* α-cristobalite SiO2(101) with 4.9 single silanols per nm², etch step (*O)3SiCl + HCl(g) + H2O(g) → (*O)2SiCl2 + *OH + H2O(g) (HCl breaking the Si-O back bond, with H2O as the proton's relay), 1.63 nm² cell: rev-vdW-DF2//r²SCAN+rVV10 (remark: r2SCAN+rVV10 missed its lab check on barriers; a better way to the gas may need less; a higher saddle may lie on the way; a lower path may exist; a proton is already shared or passed in the adsorbed state) max(E_later − E_earlier) over all pairs of states on the reaction pathway, desorption included 2.24 eV